Simulation summary

PBE0-D3(BJ)//ωB97X-D3(BJ) predicts that the reactant complex of the gas-phase protolysis SiCl(CH3)2(N(CH3)2) + HCl → SiCl2(CH3)(N(CH3)2) + CH4 (singlet state) (remark: not checked against measurements) has an enthalpy change from the free reactants at 298 K of -45.5 kJ/mol.
PBE0-D3(BJ)//ωB97X-D3(BJ) predicts that the initial complex formed between HfF4 and H2O2 in the gas phase before protolytic cleavage to Hf(OOH)F3 and HF (singlet state) (remark: not checked against measurements) has an enthalpy change from the free reactants at 298 K of -66.4 kJ/mol.
r2SCAN-D4//ωB97X-D3(BJ) gives the VOCl3·HN(CH3)2 reactant complex preceding gas-phase protolysis to VO(N(CH3)2)Cl2 + HCl (singlet state) (remark: not checked against measurements) an enthalpy change from the free reactants at 298 K of -76.9 kJ/mol.
PBE0-D3(BJ)//ωB97X-D3(BJ) predicts that the reactant complex of the gas-phase ligand exchange SiH3N(CH3)2 + Ga(CH3)3 → SiH2(CH3)(N(CH3)2) + GaH(CH3)2 (singlet state) (remark: not checked against measurements) has an enthalpy change from the free reactants at 298 K of -64.0 kJ/mol.
PBE0-D3(BJ)//ωB97X-D3(BJ) predicts that the post-reactive complex in the gas-phase abstraction reaction of MoBr4 with SiCl3 to give MoBr3 and SiBrCl3 (multiplicity = 4) (remark: not checked against measurements) has an enthalpy change from the free reactants at 298 K of -108.9 kJ/mol.
ωB97M-V//ωB97X-D3(BJ) predicts that the reactant complex of the gas-phase oxidative addition Ir(EtCp)(CO) + HCl → IrH(EtCp)Cl(CO) (triplet spin state) (remark: not checked against measurements; strong spin-orbit coupling is left out) has an enthalpy change from the free reactants at 298 K of -22.8 kJ/mol.
PBE0-D3(BJ)//ωB97X-D3(BJ) gives an intermediate of the gas-phase reaction Mo(N(CH3)2)4 + Si(NH2)4 → Mo(N(CH3)2)3(NH2) + Si(NH2)3(N(CH3)2) (singlet, with both the old and the new bonds; second reactant: a molecular model of an amino group; surface modeled: silicon nitride) (remark: not checked against measurements; spin-contaminated) an enthalpy change from the free reactants at 298 K of 9.2 kJ/mol.
ωB97M-V//ωB97X-D3(BJ) gives the reactant-side complex (gas-phase ligand exchange, InH2F + AlH3 → InH3 + AlH2F) (singlet state) (remark: not checked against measurements) an enthalpy change from the free reactants at 298 K of -88.0 kJ/mol.
PBE0-D3(BJ)//ωB97X-D3(BJ) gives the product complex of the gas-phase protolysis Ir(acac)(CO)2 + CH3SH → Ir(CH3S)(CO)2 + Hacac (singlet; Hacac: acetylacetone (enol), acac: acetylacetonate) (remark: not checked against measurements) an enthalpy change from the free reactants at 298 K of -16.0 kJ/mol.
PBE0-D3(BJ)//ωB97X-D3(BJ) gives the initial complex formed between AlH(CH3O)(CH3) and CH3OH in the gas phase before protolytic cleavage to AlH(CH3O)2 and CH4 (singlet state) (remark: not checked against measurements) an enthalpy change from the free reactants at 298 K of -82.8 kJ/mol.
ωB97M-V//ωB97X-D3(BJ) gives the initial complex formed between WBr5 and CH3CH2OH in the gas phase before protolytic cleavage to W(CH3CH2O)Br4 and HBr (spin doublet) (remark: not checked against measurements; strong spin-orbit coupling is left out) an enthalpy change from the free reactants at 298 K of -81.3 kJ/mol.
r2SCAN-D4//ωB97X-D3(BJ) gives the pre-reaction complex of the gas-phase protolysis NbI5 + (CH3)2NNH2 → Nb(CH3N(CH3)NH)I4 + HI (singlet state) (remark: not checked against measurements) an enthalpy change from the free reactants at 298 K of -70.2 kJ/mol.